{"formula": "Os2Si2Tm", "sg": "#139", "xc": "r²SCAN", "remark": "4f levels left out", "calculated band gap [eV]": 0.00}
{"formula": "Ge2MnSe4", "sg": "#12", "xc": "r2SCAN+U+rVV10", "bulk modulus [GPa]": 25}
{"formula": "BaYNi", "sg": "Cmcm", "xc": "r²SCAN", "volume [Å³ per atom]": 32.3}
{"formula": "Cu5S4", "sg": "#121", "xc": "r2SCAN+rVV10", "net magnetic moment [μB per atom]": 0.00}
{"formula": "UCoGe", "sg": "Pnma", "case": "(211) surface", "xc": "r²SCAN", "work function [eV]": 3.64}
{"formula": "Ca2Ir", "sg": "#225", "case": "(331)-oriented surface", "xc": "r²SCAN", "work function [eV]": 2.81}
{"formula": "Br9Cs2KSb2", "sg": "#164", "xc": "r2SCAN+rVV10", "density [g/cm³]": 4.16, "energy above competing phases [meV/atom]": 18, "cohesive energy [eV/atom]": 2.83}
{"formula": "CuGa2Rh", "sg": "#67", "xc": "r²SCAN", "bulk modulus [GPa]": 168}
{"formula": "ordered GaSb0.75As0.25", "sg": "#121", "case": "(101)-oriented surface", "xc": "r²SCAN", "surface energy [J/m²]": 0.72}
{"formula": "InS", "sg": "P63/mmc", "xc": "HSE06", "band gap of a free layer in HSE06 [eV]": 2.73}
{"formula": "Al2Se3", "sg": "#9", "xc": "r2SCAN, without spin-orbit coupling, over all directions", "mean electron effective mass [electron masses]": 0.26}
{"formula": "AlLi2Pd", "sg": "#216", "case": "(110)-oriented surface", "xc": "r²SCAN", "surface energy [J/m²]": 1.03}
{"formula": "KLaS2", "sg": "#166", "xc": "HSE06", "net magnetic moment [μB per atom]": 0.00}
{"formula": "CuGaTe4Zn2", "sg": "#121", "xc": "r2SCAN+rVV10, from the elastic constants", "longitudinal sound speed of a polycrystal [km/s]": 3.93, "shear sound speed of a polycrystal [km/s]": 2.13, "Debye temperature from the elastic constants [K]": 233}
{"formula": "Ag2LiMg2", "sg": "#63", "case": "(100)-oriented surface", "xc": "r²SCAN", "work function [eV]": 3.89}
{"formula": "CaRh6Sb4", "sg": "#187", "xc": "r2SCAN+rVV10", "calculated band gap [eV]": 0.00}
{"formula": "La4Ga6O15", "sg": "Ima2", "xc": "HSE06", "calculated band gap [eV]": 4.75}
{"formula": "Ag5Na", "sg": "#191", "case": "(30-31)-oriented surface", "xc": "r²SCAN", "surface energy [J/m²]": 0.77}
{"formula": "CSn3Zr5", "sg": "#193", "case": "(10-10)-oriented surface", "xc": "r²SCAN", "adsorption energy of C by r2SCAN [eV]": 1.95}
{"formula": "O19Rb8Ta6", "sg": "#148", "xc": "r²SCAN", "bulk modulus [GPa]": 18}
{"formula": "Ge4Os5Zn", "sg": "#123", "xc": "RPBE", "remark": "−0.36 eV on another face", "adsorption energy of N by RPBE [eV]": -0.68}
{"formula": "InO6RuSr2", "sg": "#12", "xc": "r²SCAN", "net magnetic moment [μB per atom]": 0.00}
{"formula": "β-Ga2Se3", "xc": "the study of doping limits (r2SCAN, against HSE06's band edges)", "n-type doping limit below the conduction-band bottom [eV]": 0.011, "p-type doping limit above the valence-band top [eV]": -0.02}
{"formula": "θ-Al2O3", "sg": "#12", "xc": "r²SCAN", "density [g/cm³]": 3.62, "energy above competing phases [meV/atom]": 21, "cohesive energy [eV/atom]": 6.43, "experiment": "density = 3.69 g/cm³ (θ); Al2O3 (phase not stated): cohesive energy = 6.389 eV per atom (atomization enthalpy at 298 K, thermochemical cycle)"}